DFT results

KTaP4O13 [No. 19] by r²SCAN => Pugh ratio (K/G) 1.00, longitudinal speed of sound 4.84 km s⁻¹, transverse sound velocity 3.17 km s⁻¹, Debye-averaged speed of sound 3.47 km s⁻¹, ΘD 428 K, κph,min 1.1 W m⁻¹ K⁻¹
HgMg3S4 [No. 31] by HSE06 => theoretical band gap Eg 3.22 eV
Y2MnN3 [Immm] by r²SCAN => average Bader charge of Y 1.99 e, average Bader charge of Mn 1.25 e, average Bader charge of N -1.74 e
AgAl [Pmmn] by r²SCAN => small-sphere absorption in water over the 400–700 nm range 11 μm²/μm³, small-sphere absorption in water over the 700–1350 nm range 2.9 μm²/μm³
Cu7Ni5 [No. 65] by r²SCAN => free-carrier plasma frequency 5.44 eV, rms band velocity at the Fermi level 4.28 ×10⁵ m/s, ρλ 9.71 ×10⁻¹⁶ Ω m², minimum unscreened plasma frequency 5.33 eV, largest principal plasma frequency 5.59 eV, resistivity scaling figure of merit ρλ for the best axis 9.15 ×10⁻¹⁶ Ω m²
InPb2Br5 [No. 14] by r2SCAN+rVV10 => stiffness coefficient c44 12.4 GPa, stiffness coefficient c55 12.1 GPa, stiffness coefficient c66 15.1 GPa, stiffness coefficient c15 0.0 GPa, stiffness coefficient c25 0.0 GPa, stiffness coefficient c35 -0.1 GPa
GaIrTi2 [No. 216] by r²SCAN => imaginary part of the dielectric constant due to interband transitions at 0.5 eV 26, imaginary part of the dielectric constant due to interband transitions at 0.75 eV 14, imaginary part of the dielectric constant due to interband transitions at 1 eV 1.1, imaginary part of the dielectric constant due to interband transitions at 1.25 eV 2.0, imaginary part of the dielectric constant due to interband transitions at 1.5 eV 7.6, imaginary part of the dielectric constant due to interband transitions at 2 eV 31
CdHgPCl2 [No. 12] by r2SCAN+rVV10 => energy offset between the first and second valence bands 0.42 eV
CuYAsO [No. 129] by r²SCAN => CIELAB lightness 52, colour parameter a* -10, yellowness (b*) -5, CIELAB chroma 11
Ni13Zn3 [Amm2] by r²SCAN => first-neighbor distance r(Ni–Ni) 2.43 angstrom, NN Ni–Zn separation 2.45 angstrom
Ti3Nb3Sn2 [R32] by r²SCAN => average Bader charge of Ti 0.98 e, average Bader charge of Nb -0.07 e, average Bader charge of Sn -1.35 e
Cd2TeSe [No. 156] by GW (G0W0 from r2SCAN) => theoretical direct band gap 1.31 eV, renormalisation factor Z at the valence-band maximum 0.76, QP renormalization factor Z_CBM 0.79, theoretical band gap with SOC 1.06 eV, theoretical Eg^dir (with SOC) 1.06 eV
MgScGe [No. 62] by r²SCAN => Sc 3d PDOS at EF (states/eV/Sc atom) 1.16, Ge 4s PDOS at EF (states/eV/Ge atom) 0.011, Ge 4p PDOS at EF (states/eV/Ge atom) 0.11
C12H12N2OS [No. 4] by r2SCAN+rVV10 => NN H–N separation 1.02 angstrom, NN C–H separation 1.08 angstrom, NN C–N separation 1.33 angstrom, NN C–O separation 1.33 angstrom, first-neighbor distance r(C–C) 1.38 angstrom, NN C–S separation 1.67 angstrom
Rh4La2Sb3 [No. 64] by r²SCAN => ΔEf -0.87 eV/atom
SnPt7Si2 [No. 139] by r²SCAN => small-sphere absorption in water over the 400–700 nm range 14 μm²/μm³, small-sphere absorption in water over the 700–1350 nm range 4.5 μm²/μm³